Calculated properties

Task: estimate the DFT (r2SCAN) result for YAgZn [#12].
Answer: Y 4d PDOS per atom integrated over occupied states 2.3, occupied Y 4d band centre relative to EF -1.96 eV, Ag 4d PDOS per atom integrated over occupied states 9.8, occupied Ag 4d band centre relative to EF -5.26 eV, Zn 3d PDOS per atom integrated over occupied states 10 and occupied Zn 3d band centre relative to EF -7.32 eV

Task: estimate the r²SCAN+U result for MnPtHfO6 [#102].
Answer: Mn 3d PDOS per atom integrated over occupied states 4.8, centroid of the occupied Mn 3d PDOS (E_VBM = 0) -4.66 eV, Pt 5d PDOS per atom integrated over occupied states 7.6, centroid of the occupied Pt 5d PDOS (E_VBM = 0) -3.95 eV, Hf 5d PDOS per atom integrated over occupied states 1.7 and centroid of the occupied Hf 5d PDOS (E_VBM = 0) -4.34 eV

Q: What does DFT (r2SCAN) give for ordered Sr0.5Ca0.5GaSn [#194]?
A: The Sn 5p PDOS per atom integrated over occupied states is 3.3 and the occupied Sn 5p band centre relative to EF is -2.59 eV.

Task: estimate the r²SCAN+rVV10 result for C9H11NO5S [#4].
Answer: N 2p PDOS per atom integrated over occupied states 3.9, centroid of the occupied N 2p PDOS (E_VBM = 0) -6.98 eV, S 3p PDOS per atom integrated over occupied states 1.5 and centroid of the occupied S 3p PDOS (E_VBM = 0) -6.32 eV

Task: estimate the DFT (r2SCAN) result for BiMn2GaS6 [#11].
Answer: Bi 6s PDOS per atom integrated over occupied states 1.9, occupied Bi 6s band centre relative to EF -10.81 eV, Bi 6p PDOS per atom integrated over occupied states 2.2, Mn 3d PDOS per atom integrated over occupied states 5.2, occupied Mn 3d band centre relative to EF -3.61 eV and Ga 4s PDOS per atom integrated over occupied states 1.0

Task: estimate the DFT (r2SCAN) result for MgPaSbO6 [#163].
Answer: Sb 5p PDOS per atom integrated over occupied states 1.0, centroid of the occupied Sb 5p PDOS (E_VBM = 0) -4.38 eV, O 2p PDOS per atom integrated over occupied states 4.9 and centroid of the occupied O 2p PDOS (E_VBM = 0) -2.06 eV

Task: estimate the r²SCAN+U result for Rb3BaPu2O9 [#8].
Answer: Pu 5f PDOS per atom integrated over occupied states 4.7, centroid of the occupied Pu 5f PDOS (E_VBM = 0) -2.38 eV, O 2p PDOS per atom integrated over occupied states 4.7 and centroid of the occupied O 2p PDOS (E_VBM = 0) -2.47 eV

Task: estimate the r²SCAN+rVV10 result for CoTeI [Pmmn].
Answer: I 5p PDOS per atom integrated over occupied states 5.2 and occupied I 5p band centre relative to EF -2.79 eV

Q: What does DFT (r2SCAN) give for FeCuGe [#129]?
A: The Ge 4p PDOS per atom integrated over occupied states is 3.2 and the occupied Ge 4p band centre relative to EF is -3.73 eV.

Task: estimate the DFT (r2SCAN) result for Cs3CuF7 [#127].
Answer: Cs 5p PDOS per atom integrated over occupied states 5.9, occupied Cs 5p band centre relative to EF -5.11 eV, Cu 3d PDOS per atom integrated over occupied states 8.6, occupied Cu 3d band centre relative to EF -4.42 eV, F 2p PDOS per atom integrated over occupied states 5.6 and occupied F 2p band centre relative to EF -2.09 eV

Task: estimate the DFT (r2SCAN) result for RhIrCuSn [#216].
Answer: Sn 5s PDOS per atom integrated over occupied states 1.3, occupied Sn 5s band centre relative to EF -8.79 eV, Sn 5p PDOS per atom integrated over occupied states 2.7 and occupied Sn 5p band centre relative to EF -4.60 eV

Q: What does DFT (r2SCAN) give for Mg2CdO3 [P-3m1]?
A: The Cd 4d PDOS per atom integrated over occupied states is 9.9, the centroid of the occupied Cd 4d PDOS (E_VBM = 0) is -6.66 eV, the O 2p PDOS per atom integrated over occupied states is 5.4 and the centroid of the occupied O 2p PDOS (E_VBM = 0) is -1.85 eV.

Task: estimate the DFT (r2SCAN) result for Ru3Sn2S2 [#166].
Answer: Ru 4d PDOS per atom integrated over occupied states 7.3, occupied Ru 4d band centre relative to EF -2.43 eV, Sn 5s PDOS per atom integrated over occupied states 1.4, occupied Sn 5s band centre relative to EF -7.63 eV, Sn 5p PDOS per atom integrated over occupied states 2.3 and occupied Sn 5p band centre relative to EF -3.50 eV

Q: What does DFT (r2SCAN) give for MnCu2Au6 [#12]?
A: The Mn 3d PDOS per atom integrated over occupied states is 5.5, the occupied Mn 3d band centre relative to EF is -3.51 eV, the Cu 3d PDOS per atom integrated over occupied states is 9.8, the occupied Cu 3d band centre relative to EF is -2.46 eV, the Au 5d PDOS per atom integrated over occupied states is 9.7 and the occupied Au 5d band centre relative to EF is -4.69 eV.

Task: estimate the DFT (r2SCAN) result for NbV5Sn2 [#115].
Answer: Sn 5p PDOS per atom integrated over occupied states 3.2 and occupied Sn 5p band centre relative to EF -3.34 eV

Q: What does r²SCAN+rVV10 give for BiCuS2 [Pnma]?
A: The Bi 6s PDOS per atom integrated over occupied states is 1.9, the centroid of the occupied Bi 6s PDOS (E_VBM = 0) is -10.98 eV, the Bi 6p PDOS per atom integrated over occupied states is 2.3, the Cu 3d PDOS per atom integrated over occupied states is 9.7, the centroid of the occupied Cu 3d PDOS (E_VBM = 0) is -1.98 eV and the S 3p PDOS per atom integrated over occupied states is 4.7.